crystal	symmetry	functional	result
CsMnPuS3	Cmcm	r²SCAN+rVV10	quadrupole coupling size (Mn) 35.6 MHz; highest NQR line (Mn) 10.3 MHz
BaCu$_{2}$Al$_{5}$	Immm, No. 71	r²SCAN	states at the Fermi level 0.24 per eV per atom